Simulation summary

According to r²SCAN+rVV10 with HSE06 band edges, Pd<sub>3</sub>Sn (100)/SrHfO<sub>3</sub> (010) (remark: this method failed a lab check: a barrier's change between two metals on one substrate) has an electron injection barrier of 3.19 eV and a hole injection barrier of 2.55 eV. According to r²SCAN+rVV10 with HSE06 band edges, P4/mbm Mo3B2(100) on F-43m BeTe(110) (remark: this method failed a lab check: a barrier's change between two metals on one substrate) has an electron injection barrier of 1.60 eV and a hole injection barrier of 0.786 eV.